Simulation summary

polar orthorhombic (Pca21) ZrO2, (011) film at 0% biaxial strain
functional: r2SCAN+rVV10
mean Z* of Zr: 5.38 e
mean Z* of O: -2.69 e

clean (-111)-oriented monoclinic HfO2 surface, C atom (bonded to 2 H and 2 C; one of 2 alike) of intact adsorbed Ru(EtCp)2, coverage 0.76 per nm²
functional: PBEsol ΔSCF on r2SCAN+rVV10 geometries
remark: not checked against measurements
core-level C 1s binding-energy shift (relative to C bonded to 2 H and 2 C in gaseous Ru(EtCp)2): -0.06 eV

amorphous SiOCN with 11% H (modelled as Si40O40N18C10H14), one Xe atom, at one cell's bottleneck, in a ring of 11 Si, 2 C, 2 N and 7 O atoms, centred 2.32 Å from the nearest atom of the undisturbed glass, closest contact Xe to H 2.56 Å
functional: transition-state theory on r2SCAN+rVV10
remark: not checked against measurements; the glass is a bond-switching model; uncertain by an order of magnitude or more; a real film may be far more permeable
log10 of that cell's dilute-gas permeability in mol/(m s Pa) at 200 °C: -26.0
log10 of that cell's dilute-gas permeability in mol/(m s Pa) at 400 °C: -22.6

amorphous InGaZnO4 (cooled at 3 K/ps), O atom (bonded to 1 In and 2 Ga at 1.85 to 2.19 Å) (the higher in coupling of 2 such), defect-free, quenched sample 5
functional: HSE06 on r2SCAN geometries
remark: such values missed their lab check; a learned potential made the glass
¹⁷O NMR quadrupolar coupling parameter C_Q: 5.93 MHz

EuGe2-type CaSi2
functional: RPBE + Boltzmann transport with electron-phonon scattering
remark: the same calculation in r2SCAN missed its lab check
ρa(295 K), phonon-limited: 23.6 μΩ·cm
electron-phonon resistivity at 295 K along [001]: 35.9 μΩ·cm
phonon-limited ρ (295 K, from direction-averaged σ): 26.6 μΩ·cm
EMFP at 295 K (ρλ product / phonon-limited resistivity): 14.5 nm

AlMe3 adsorbed on amorphous SiO2 with 4.1 F per nm², coverage 0.69 per nm², intact
functional: HSE06-D3//r2SCAN+rVV10
remark: not checked against measurements; one small patch, and a learned potential made the glass; counts from the monomer, though the vapour can be largely dimers; the surface is metastable, as it has a lower form; at best metastable, as a reacted form is lower in r2SCAN+rVV10
adsorption energy (negative if bound): -0.63 eV

zinc oxide (ZnO), interstitial N (N_i), charge +1, spin 1, about Cs symmetry, nucleus: O with 4 Zn at 1.91 to 1.99 Å, 3.75 Å from the atom with the most spin, mean of 2 alike
functional: HSE06
principal component of A(¹⁷O) with the smallest absolute value: -1.17 MHz
oxygen-17 hyperfine interaction tensor eigenvalue with the middle absolute value: -1.26 MHz
¹⁷O A-tensor eigenvalue of largest magnitude: -3.33 MHz
core-polarization contribution to the ¹⁷O isotropic hyperfine coupling constant: 0.41 MHz

Y-doped, O-deficient tetragonal ZrO2 (P42/nmc) with Y on 6.25% of cation sites and compensating vacancies on 1.56% of O sites, clamped to the polar phase's (001) plane at +1% biaxial strain, in its own lowest orientation, one quasi-random Zr30Y2O63 cell
functional: LDA
remark: the same calculation in r2SCAN+rVV10 missed its lab check
mean strain-clamped static permittivity, electronic plus ionic: 47.6
static ε^S33 in the film frame, with the fourfold axis in the film plane: 58.9
lowest principal static dielectric constant at constant strain: 21.4
intermediate principal value of the clamped static dielectric tensor: 55.0
largest eigenvalue of the static dielectric tensor at fixed strain: 66.5